First-principles data

With LAK, we obtain for ZrSnSe4 in Cmmm (at 4.5 gigapascals) an electronic DOS in a window of about ±0.2 eV centered on the Fermi energy of 0.095 states/eV per atom. Calculations on GeSiO4 in Cmmm (+1.2% uniaxial strain along [001]) with revPBE yield a calculated bandgap energy of 3.08 eV. With SCAN, we obtain for Lu6ZnInC2 in P4/mmm an electronic DOS in a window of about ±0.2 eV centered on the Fermi energy of 0.631 states/eV per atom. With MACE-MPA-0 (machine-learned potential), we obtain for Li4Cd2SiGeO8 in Pm a mean atomic volume of 12.0 Å³/atom. Calculations on Ag3CuCl2Br2 in R-3m (at 4 gigapascals) with PBE0 yield a calculated bandgap energy of 2.52 eV. With PBE+U, we obtain for Eu2MnGa8 in P4/mmm a ΔHf of -0.26 eV per atom. With rSCAN, we obtain for BaCaTi2O6 in Fm-3m (remark: doubtful: it includes the strain energy of another functional's geometry) a ΔHf of -3.41 eV per atom. Calculations on FePt2Ni in P4/mmm with DFT (PBE) yield an electronic DOS in a window of about ±0.2 eV centered on the Fermi energy of 0.845 states/eV per atom, an average electron speed at the Fermi level of 3.427 10⁵ m/s, a spin polarization near the Fermi level of -55.39 %, a maximum spin magnetic moment on a single atom of 3.177 μ_B, a direction-averaged ωp of 5.904 eV and an unscreened plasma energy in the basal plane of 6.037 eV. Calculations on C15 ZrW2 (-3.6% (001) biaxial strain, out-of-plane dimension fixed) with EAM (force field) yield a ΔE vs. the undeformed cell of 82.76 meV/atom and an average in-plane stress (tensile positive) of -21.51 GPa. With DFT (PBEsol), we obtain for lutetium tantalate (LuTaO4) in I-4m2 a calculated bandgap energy of 2.54 eV. Calculations on Al4Se3S in P3m1 with PET-OMat-S+D3(BJ) (machine-learned potential) yield a mean atomic volume of 23.7 Å³/atom. With DFT (PBEsol), we obtain for calcium stannate (CaSnO3) in Pm-3m (in the unit cell of CaTiO3) (remark: doubtful) a hole effective mass mh* harmonically averaged over directions of 0.923 m_0.